First-principles data

wurtzite CdTe / r²SCAN / wavenumber of the lowest-lying optical phonon at the Brillouin zone centre (negative if imaginary): 28.49 cm-1
CaCrF5 (Immm) / LDA+U / net magnetization: 0.00 μB/atom